Calculated properties

crystal; case; functional; remark; result
Si dangling bond (backed by two Si and one O) near the interface of SiO2 on Si(001) under 1.5% biaxial compression; at a depth of 0.8 Å in the Si from interface 2; HISS; "one site in one model; one charge is only metastable; the same calculation in HSE06 failed its lab check"; E(0/-1) − E_V, with E_V of Si 1.58 eV
gas-phase reaction SiH2Cl2 + HF → SiH2FCl + HCl; -; ωB97M-V//PBE0-D3(BJ); "not checked against measurements; the barrier from the reactants' complex may be much higher"; "single-step enthalpy of the transition state relative to separated reactants at 298 K 98.0 kJ mol⁻¹; ΔG^‡ at 298 K, 1 bar for one step, referenced to isolated reactants 138 kJ mol⁻¹; ΔG^‡ at 500 K, 1 bar for one step, referenced to isolated reactants 166 kJ mol⁻¹; ΔG^‡ at 700 K, 1 bar for one step, referenced to isolated reactants 194 kJ mol⁻¹"